Calculated properties

Within r2SCAN, a H interstitial defect in 3C-SiC (3C polytype, charge +1, Cs symmetry, atom: the defect's H, with 1 C and 1 Si as neighbours) is found to have an Einstein frequency along the stiffest axis (all other atoms fixed) of 2641 cm^-1, a middle principal Einstein frequency of the atom with the rest of the lattice held fixed of 947 cm^-1 and a lowest vibrational wavenumber from the single-atom partial Hessian (all other atoms frozen) of 487 cm^-1. Within r2SCAN, a F interstitial defect paired with a H interstitial defect in monoclinic HfO<sub>2</sub> (space group #14) (charge 0, C1 symmetry, atom: the defect's H, with 1 O and 1 Hf as neighbours) is found to have an Einstein frequency along the stiffest axis (all other atoms fixed) of 3498 cm^-1, a middle principal Einstein frequency of the atom with the rest of the lattice held fixed of 866 cm^-1 and a lowest vibrational wavenumber from the single-atom partial Hessian (all other atoms frozen) of 782 cm^-1.